DFT results

Crystal	Symmetry	Case	Functional	Remark	Defect formation energy [eV]
Ca2TiPt3Si4	P-4m2	neutral point defect V_Si (site 2 of 3), vs. pure elements, 40 atoms/cell	DFT (LDA)	doubtful: it includes the strain energy of another functional's geometry	1.88
Be2CdHgTe4	I-4	neutral point defect V_Te, vs. pure elements, 40 atoms/cell	DFT (PBEsol)	-	2.26
PtNi5Al6	Pmmm	neutral point defect Pt_Al (next to 6 Al and 8 Ni), vs. pure elements, 24 atoms/cell	SevenNet-l3i5 (machine-learned potential)	-	-0.02
LaCuO3	P21/c	neutral point defect V_Cu, vs. pure elements, 40 atoms/cell	r2SCAN+D4	-	4.81
ZrSSe	P2/m	neutral S-on-Se antisite, 24-atom cell, from the pure elements	MS-PBEl	doubtful: it includes the strain energy of another functional's geometry	-0.36
La4Y2O9	Cm	neutral point defect V_O (site 9 of 9), vs. pure elements, 30 atoms/cell	DFT (PBEsol)	-	6.28
PdNi3GeSi3	R3	neutral point defect Pd_Ni, vs. pure elements, 32 atoms/cell	rVV10	doubtful: it includes the strain energy of another functional's geometry	0.49
Ca2Pt6Si3	P31m	neutral point defect V_Ca, vs. pure elements, 33 atoms/cell	DFT (r2SCAN)	-	3.96
Rb2Po3	Cc	neutral point defect V_Rb (site 1 of 2), supercell of 30 atoms, under rubidium-rich conditions	hybrid DFT (HSE06)	doubtful: it includes the strain energy of another functional's geometry	2.60
NaAg2SbBr6	R3	neutral point defect V_Ag (site 2 of 2), vs. pure elements, 30 atoms/cell	DFT (r2SCAN)	-	0.90
InGaAlAs3	C2	neutral Ga-on-As antisite (next to 2 Al, 1 Ga and 1 In), 36-atom cell, from the pure elements	SCAN+rVV10	doubtful: it includes the strain energy of another functional's geometry	2.51
K2HSBr	P21/m	neutral point defect S_i, vs. pure elements, 40 atoms/cell	DFT (PBEsol)	-	0.73